DFT results

strontium indium gallium silicide (Sr₃InGaSi₂) (No. 44) / r2SCAN meta-GGA / absorption cross section per particle volume (C_abs/V) for a small sphere immersed in water, 400 to 700 nm 12 μm²/μm³ / absorption cross section per particle volume (C_abs/V) for a small sphere immersed in water, 700 to 1350 nm 5.1 μm²/μm³
Ba-Ag-Zn compound BaAgZn (No. 194) / r2SCAN meta-GGA / absorption cross section per particle volume (C_abs/V) for a small sphere immersed in water, 400 to 700 nm 36 μm²/μm³ / absorption cross section per particle volume (C_abs/V) for a small sphere immersed in water, 700 to 1350 nm 6.2 μm²/μm³
calcium hafnium selenide (CaHfSe₃) (No. 194) / r²SCAN+rVV10 / absorption cross section per particle volume (C_abs/V) for a small sphere immersed in water, 400 to 700 nm 8.5 μm²/μm³ / absorption cross section per particle volume (C_abs/V) for a small sphere immersed in water, 700 to 1350 nm 4.7 μm²/μm³
HfNbNiGe2 (C2/m) / r2SCAN meta-GGA / absorption cross section per particle volume (C_abs/V) for a small sphere immersed in water, 400 to 700 nm 12 μm²/μm³ / absorption cross section per particle volume (C_abs/V) for a small sphere immersed in water, 700 to 1350 nm 4.6 μm²/μm³
chromium manganese iridium silicide (CrMnIrSi) (No. 216) / r2SCAN meta-GGA / absorption cross section per particle volume (C_abs/V) for a small sphere immersed in water, 400 to 700 nm 7.3 μm²/μm³ / absorption cross section per particle volume (C_abs/V) for a small sphere immersed in water, 700 to 1350 nm 3.1 μm²/μm³
Pt2Cu2Au3 (P-1) / r2SCAN meta-GGA / absorption cross section per particle volume (C_abs/V) for a small sphere immersed in water, 400 to 700 nm 19 μm²/μm³ / absorption cross section per particle volume (C_abs/V) for a small sphere immersed in water, 700 to 1350 nm 4.5 μm²/μm³
La4Ag3Sn (I4/mmm) / r2SCAN meta-GGA / absorption cross section per particle volume (C_abs/V) for a small sphere immersed in water, 400 to 700 nm 22 μm²/μm³ / absorption cross section per particle volume (C_abs/V) for a small sphere immersed in water, 700 to 1350 nm 6.0 μm²/μm³
Sr-Ca-Pd compound Sr₂Ca₂Pd₁₅ (No. 166) / r2SCAN meta-GGA / absorption cross section per particle volume (C_abs/V) for a small sphere immersed in water, 400 to 700 nm 20 μm²/μm³ / absorption cross section per particle volume (C_abs/V) for a small sphere immersed in water, 700 to 1350 nm 5.5 μm²/μm³
Ti-Co-In compound Ti₃Co₂In (No. 123) / r2SCAN meta-GGA / absorption cross section per particle volume (C_abs/V) for a small sphere immersed in water, 400 to 700 nm 9.8 μm²/μm³ / absorption cross section per particle volume (C_abs/V) for a small sphere immersed in water, 700 to 1350 nm 5.9 μm²/μm³
Cr-Mn-Ir-Ga compound CrMnIrGa (No. 216) / r2SCAN meta-GGA / absorption cross section per particle volume (C_abs/V) for a small sphere immersed in water, 400 to 700 nm 11 μm²/μm³ / absorption cross section per particle volume (C_abs/V) for a small sphere immersed in water, 700 to 1350 nm 4.7 μm²/μm³
palladium platinum phosphide (Pd₂Pt₂P) (No. 37) / r2SCAN meta-GGA / absorption cross section per particle volume (C_abs/V) for a small sphere immersed in water, 400 to 700 nm 18 μm²/μm³ / absorption cross section per particle volume (C_abs/V) for a small sphere immersed in water, 700 to 1350 nm 4.7 μm²/μm³
molybdenum nickel silicide (MoNi₂Si₃) (No. 26) / r2SCAN meta-GGA / absorption cross section per particle volume (C_abs/V) for a small sphere immersed in water, 400 to 700 nm 10 μm²/μm³ / absorption cross section per particle volume (C_abs/V) for a small sphere immersed in water, 700 to 1350 nm 5.1 μm²/μm³
Mo₂GeC (No. 194) / r2SCAN meta-GGA / absorption cross section per particle volume (C_abs/V) for a small sphere immersed in water, 400 to 700 nm 16 μm²/μm³ / absorption cross section per particle volume (C_abs/V) for a small sphere immersed in water, 700 to 1350 nm 4.5 μm²/μm³
Pd-Pt-Au compound Pd₃Pt₂Au₄ (No. 12) / r2SCAN meta-GGA / absorption cross section per particle volume (C_abs/V) for a small sphere immersed in water, 400 to 700 nm 18 μm²/μm³ / absorption cross section per particle volume (C_abs/V) for a small sphere immersed in water, 700 to 1350 nm 3.8 μm²/μm³
Ca2CoIr3 (R-3m) / r2SCAN meta-GGA / absorption cross section per particle volume (C_abs/V) for a small sphere immersed in water, 400 to 700 nm 14 μm²/μm³ / absorption cross section per particle volume (C_abs/V) for a small sphere immersed in water, 700 to 1350 nm 3.1 μm²/μm³
dysprosium sulfide (DyS₂) (No. 129) / r2SCAN meta-GGA / absorption cross section per particle volume (C_abs/V) for a small sphere immersed in water, 400 to 700 nm 31 μm²/μm³ / absorption cross section per particle volume (C_abs/V) for a small sphere immersed in water, 700 to 1350 nm 2.5 μm²/μm³
Sn₂Ti₄CN (No. 164) / r2SCAN meta-GGA / absorption cross section per particle volume (C_abs/V) for a small sphere immersed in water, 400 to 700 nm 15 μm²/μm³ / absorption cross section per particle volume (C_abs/V) for a small sphere immersed in water, 700 to 1350 nm 6.6 μm²/μm³
La-Sc-Pt-Al compound LaScPt₂Al (No. 119) / r2SCAN meta-GGA / absorption cross section per particle volume (C_abs/V) for a small sphere immersed in water, 400 to 700 nm 21 μm²/μm³ / absorption cross section per particle volume (C_abs/V) for a small sphere immersed in water, 700 to 1350 nm 6.0 μm²/μm³
Sr-Pt-Al compound Sr₃Pt₂Al₉ (No. 71) / r2SCAN meta-GGA / absorption cross section per particle volume (C_abs/V) for a small sphere immersed in water, 400 to 700 nm 17 μm²/μm³ / absorption cross section per particle volume (C_abs/V) for a small sphere immersed in water, 700 to 1350 nm 5.9 μm²/μm³
K-Au-In compound K₃Au₅In (No. 74) / r2SCAN meta-GGA / absorption cross section per particle volume (C_abs/V) for a small sphere immersed in water, 400 to 700 nm 24 μm²/μm³ / absorption cross section per particle volume (C_abs/V) for a small sphere immersed in water, 700 to 1350 nm 6.0 μm²/μm³
La3Ru3Zn8 (Immm) / r2SCAN meta-GGA / absorption cross section per particle volume (C_abs/V) for a small sphere immersed in water, 400 to 700 nm 18 μm²/μm³ / absorption cross section per particle volume (C_abs/V) for a small sphere immersed in water, 700 to 1350 nm 4.5 μm²/μm³
Ti-Cu-Ga compound TiCu₃Ga (No. 63) / r2SCAN meta-GGA / absorption cross section per particle volume (C_abs/V) for a small sphere immersed in water, 400 to 700 nm 13 μm²/μm³ / absorption cross section per particle volume (C_abs/V) for a small sphere immersed in water, 700 to 1350 nm 5.8 μm²/μm³
Li-In compound LiIn (No. 227) / r2SCAN meta-GGA / absorption cross section per particle volume (C_abs/V) for a small sphere immersed in water, 400 to 700 nm 7.4 μm²/μm³ / absorption cross section per particle volume (C_abs/V) for a small sphere immersed in water, 700 to 1350 nm 3.3 μm²/μm³
Sr-Ca-Zn-Sn compound SrCaZn₂Sn₂ (No. 164) / r2SCAN meta-GGA / absorption cross section per particle volume (C_abs/V) for a small sphere immersed in water, 400 to 700 nm 18 μm²/μm³ / absorption cross section per particle volume (C_abs/V) for a small sphere immersed in water, 700 to 1350 nm 2.3 μm²/μm³
LaAu2Ga3 (C2/m) / r2SCAN meta-GGA / absorption cross section per particle volume (C_abs/V) for a small sphere immersed in water, 400 to 700 nm 16 μm²/μm³ / absorption cross section per particle volume (C_abs/V) for a small sphere immersed in water, 700 to 1350 nm 5.3 μm²/μm³
Sc₃OS (No. 63) / r2SCAN meta-GGA / absorption cross section per particle volume (C_abs/V) for a small sphere immersed in water, 400 to 700 nm 30 μm²/μm³ / absorption cross section per particle volume (C_abs/V) for a small sphere immersed in water, 700 to 1350 nm 7.3 μm²/μm³
CaGa3 (P63/mmc) / r2SCAN meta-GGA / absorption cross section per particle volume (C_abs/V) for a small sphere immersed in water, 400 to 700 nm 13 μm²/μm³ / absorption cross section per particle volume (C_abs/V) for a small sphere immersed in water, 700 to 1350 nm 4.3 μm²/μm³
In2Sn5 (R-3m) / r2SCAN meta-GGA / absorption cross section per particle volume (C_abs/V) for a small sphere immersed in water, 400 to 700 nm 3.7 μm²/μm³ / absorption cross section per particle volume (C_abs/V) for a small sphere immersed in water, 700 to 1350 nm 1.0 μm²/μm³
Sr-Mg-Al compound Sr₂Mg₂Al₁₅ (No. 166) / r2SCAN meta-GGA / absorption cross section per particle volume (C_abs/V) for a small sphere immersed in water, 400 to 700 nm 6.8 μm²/μm³ / absorption cross section per particle volume (C_abs/V) for a small sphere immersed in water, 700 to 1350 nm 2.1 μm²/μm³
TaIrZn (Cmcm) / r2SCAN meta-GGA / absorption cross section per particle volume (C_abs/V) for a small sphere immersed in water, 400 to 700 nm 11 μm²/μm³ / absorption cross section per particle volume (C_abs/V) for a small sphere immersed in water, 700 to 1350 nm 5.2 μm²/μm³
VMoP2 (P-3m1) / r2SCAN meta-GGA / absorption cross section per particle volume (C_abs/V) for a small sphere immersed in water, 400 to 700 nm 12 μm²/μm³ / absorption cross section per particle volume (C_abs/V) for a small sphere immersed in water, 700 to 1350 nm 4.5 μm²/μm³
lanthanum zinc nitride (La₆ZnN₂) (No. 139) / r²SCAN+rVV10 / absorption cross section per particle volume (C_abs/V) for a small sphere immersed in water, 400 to 700 nm 29 μm²/μm³ / absorption cross section per particle volume (C_abs/V) for a small sphere immersed in water, 700 to 1350 nm 5.0 μm²/μm³